| Crystal | Symmetry | Functional | Energy separation between the two highest valence bands [eV] |
|---|---|---|---|
| monoclinic AgSbSe2F6 | #15 | DFT (r2SCAN) | 0.01 |
| C15H12ClFN2O5 | P-1 | r2SCAN+rVV10 | 0.01 |
| monoclinic C2H3KN4O4 | #14 | r2SCAN+rVV10 | 0.00 |
| orthorhombic barium cerium sulfide Ba2CeS4 | #55 | r2SCAN+rVV10 | 0.00 |
| C22H13F | P21 | r2SCAN+rVV10 | 0.00 |
| RbInBr2 | Pmmn | r2SCAN+rVV10 | 0.00 |
| monoclinic C8H7FO3 | #5 | r2SCAN+rVV10 | 0.01 |
| monoclinic Sn3B4O9 | #14 | DFT (r2SCAN) | 0.23 |
| orthorhombic intermetallic RbNa2Bi | #59 | r2SCAN+rVV10 | 0.00 |
| orthorhombic ZnBaOSe | #63 | DFT (r2SCAN) | 0.29 |
| α-zinc phosphide | - | DFT (r2SCAN) | 0.00 |
| rhombohedral Hg3AgSbO6 | #167 | DFT (r2SCAN) | 0.00 |
| monoclinic sodium thallium fluoride Na4TlF5 | #12 | DFT (r2SCAN) | 2.14 |
| orthorhombic rubidium samarium mercury telluride RbSmHgTe3 | #63 | r2SCAN+rVV10 | 0.09 |
| triclinic Ba2Se3O8 | #2 | DFT (r2SCAN) | 0.00 |
| monoclinic C5H5AgN2O4 | #15 | r2SCAN+rVV10 | 0.00 |